* monoclinic ordered Cd0.25Hg0.25Zn0.5Te (space group Cm, #8), +2% uniaxial deformation along [010]: PBE+D3(BJ) average electron effective mass 0.04 mₑ
* cubic AlBa2NbO6 (space group Fm-3m, #225): DFT-PBE (remark: doubtful) average electron effective mass 1.02 mₑ
* rhombohedral ordered AlP0.2As0.4Sb0.4 (space group R3m, #160): DFT (LDA) average electron effective mass 0.35 mₑ
* orthorhombic AlKO6Zr2 (space group Amm2, #38): DFT (LDA) average electron effective mass 0.61 mₑ